{"compound": "Lu6TaNbO14", "space_group": "C2/m", "method": "MACE-MPA-0 (machine-learned potential)", "remark": "doubtful: the cell and its end members may not have kept one structure", "energy of mixing from Lu3NbO7 and Lu3TaO7 in the Cmcm structure [meV/atom]": -0.493}